Simulation summary

| formula | symmetry | case | theory | remark | result |
|---|---|---|---|---|---|
| Ge3 Sn1 | P-3m1 | +1.6% biaxial (0001) strain at constant perpendicular cell length | GFN1-xTB (tight binding) | - | strain energy 5.779 meV/atom; mean in-plane stress σ∥ (positive = tensile) 2.097 GPa |
| hexagonal Rb3As | - | -2% biaxial strain parallel to (0001) | MACE-MPA-0 (machine-learned potential) | - | strain energy 3.279 meV/atom; mean in-plane stress σ∥ (positive = tensile) -0.634 GPa |
| K3Na2Cl5 | Immm | +0.5% uniaxial strain along [010] | DFT (PBEsol) | - | strain energy -0.041 meV/atom; σ (uniaxial, tension positive) 0.220 GPa |
| Bi1 In2 Sb1 | R3m | -0.8% biaxial strain parallel to (0001) | DFT (PBEsol) | - | strain energy 1.161 meV/atom; mean in-plane stress σ∥ (positive = tensile) -0.638 GPa |
| Sc4InAlN6 | C2/m | -1% uniaxial strain along [001] | DFT (PBE) | - | strain energy 1.271 meV/atom; σ (uniaxial, tension positive) -3.612 GPa |
| B1 In2 Sb3 | Imm2 | [001] axis strained by +2.4%, remaining dimensions unchanged | PET-MAD-S 1.6 (machine-learned potential) | - | strain energy 4.467 meV/atom; σ (uniaxial, tension positive) 2.043 GPa |
| Al1 Ga1 N2 | Pm | +2.4% biaxial strain parallel to (010) | PET-MAD-S 1.6 (machine-learned potential) | - | strain energy 15.65 meV/atom; mean in-plane stress σ∥ (positive = tensile) 9.411 GPa |
| Ba3 O8 Sr1 Zr2 | Amm2 | uniaxial strain ε = +1.5% along [001] | DFT (PBEsol) | - | strain energy 1.798 meV/atom; σ (uniaxial, tension positive) 2.478 GPa |
| ZrTiSi4 | F222 | +2.25% shear strain between [010] and [100] | PET-OMat-S (machine-learned potential) | - | strain energy 2.195 meV/atom; shearing stress 1.960 GPa |
| Hf1 Se10 Ti4 | P-3m1 | -0.8% biaxial strain parallel to (0001) | PBE+D3(BJ) | - | strain energy 1.515 meV/atom; mean in-plane stress σ∥ (positive = tensile) -1.095 GPa |
| cubic Ti3Sb | - | uniaxial strain ε = -3% along [110] | PET-OMAD-S (machine-learned potential) | - | strain energy 4.191 meV/atom; σ (uniaxial, tension positive) -2.742 GPa |
| TiSnS4 | - | sheet, +3% biaxial strain in its plane | DFT (PBE) | - | strain energy 15.03 meV/atom; mean normal membrane stress (tension positive) 2.141 N/m |
| S1 Se1 Zn2 | P3m1 | uniaxial strain ε = -1.5% along [0001] | DFT (PBEsol) | - | strain energy 1.766 meV/atom; σ (uniaxial, tension positive) -1.726 GPa |
| In2Ga2As3Sb | R3m | +1.5% uniaxial strain along [0001], other dimensions held | WC | - | strain energy 2.102 meV/atom; σ (uniaxial, tension positive) 1.610 GPa |
| Pt1 S4 Sn1 | P2/m | -1% biaxial strain parallel to (100) | r2SCAN+rVV10 | doubtful: it includes the strain energy of another functional's geometry | strain energy 0.241 meV/atom |
| clinoenstatite (MgSiO3) | P21/c | +3.6% uniaxial strain along [100], other dimensions held | DFT (PBEsol) | - | strain energy 9.524 meV/atom; σ (uniaxial, tension positive) 7.917 GPa |
| K2NiF4-type Ba2ZrS4 | - | +1% biaxial (001) strain at constant perpendicular cell length | DFT (PBEsol) | - | strain energy 2.394 meV/atom; mean in-plane stress σ∥ (positive = tensile) 1.439 GPa |
| Ti2W5 | Fmmm | +2% uniaxial strain along [100], other dimensions held | EAM (force field) | - | strain energy 7.583 meV/atom; σ (uniaxial, tension positive) 7.266 GPa |
| Ge3 Sn2 | R-3m | +1.6% biaxial strain parallel to (0001) | GFN1-xTB (tight binding) | - | strain energy 4.630 meV/atom; mean in-plane stress σ∥ (positive = tensile) 1.693 GPa |
| Al2 Ga1 In1 O6 | Cm | -3% biaxial strain parallel to (010) | PET-OMat-S (machine-learned potential) | - | strain energy 21.03 meV/atom; mean in-plane stress σ∥ (positive = tensile) -10.23 GPa |
| Al2 N1 P1 | P3m1 | +2% biaxial (0001) strain at constant perpendicular cell length | DFT (PBEsol) | - | strain energy 9.088 meV/atom; mean in-plane stress σ∥ (positive = tensile) 4.758 GPa |
| O2 Ti1 | Fd-3m | -2.25% biaxial strain parallel to (110) | RPBE | - | strain energy 7.062 meV/atom; mean in-plane stress σ∥ (positive = tensile) -1.925 GPa |
| antiperovskite Ti3InN | - | uniaxial strain ε = +2.25% along [110] | SevenNet-0+D3(BJ) (machine-learned potential) | - | strain energy 3.381 meV/atom; σ (uniaxial, tension positive) 3.354 GPa |
| O5 Sn1 W1 | Pm | -0.75% biaxial strain parallel to (001) | SevenNet-0 (machine-learned potential) | - | strain energy 1.530 meV/atom; mean in-plane stress σ∥ (positive = tensile) -2.345 GPa |
| ScAlO3 perovskite | - | +2.4% biaxial (001) strain at constant perpendicular cell length | DFT (PBE) | - | strain energy 15.14 meV/atom; mean in-plane stress σ∥ (positive = tensile) 10.48 GPa |
| Al16 Co7 Zr6 | Fm-3m | uniaxial strain ε = +1% along [001] | PET-MAD-S 1.6 (machine-learned potential) | - | strain energy 0.680 meV/atom; σ (uniaxial, tension positive) 0.941 GPa |
| Ge1 Si3 | P-4m2 | -1.5% biaxial strain parallel to (100) | GFN1-xTB (tight binding) | - | strain energy 5.159 meV/atom; mean in-plane stress σ∥ (positive = tensile) -2.457 GPa |
| As2 Ga5 P2 Sb1 | R3m | +1.5% biaxial strain parallel to (0001) | GFN1-xTB (tight binding) | - | strain energy 4.156 meV/atom; mean in-plane stress σ∥ (positive = tensile) 1.779 GPa |
| K1 La1 O6 Sn2 | P4/mmm | uniaxial strain ε = -2% along [001] | DFT (PBEsol) | - | strain energy 4.626 meV/atom; σ (uniaxial, tension positive) -5.640 GPa |
| Mo1 O12 W3 | Pmm2 | uniaxial strain ε = -3% along [010] | DFT (r2SCAN) | - | strain energy 9.219 meV/atom; σ (uniaxial, tension positive) -6.959 GPa |
| Mn1 Sn2 | I4/mcm | uniaxial strain ε = +1% along [100] | PET-OMat-S (machine-learned potential) | - | strain energy 0.818 meV/atom; σ (uniaxial, tension positive) 1.292 GPa |
| Ge2 S1 Sn2 Te3 | Cm | +2% biaxial strain parallel to (010) | DFT (PBE) | - | strain energy 4.164 meV/atom; mean in-plane stress σ∥ (positive = tensile) 1.171 GPa |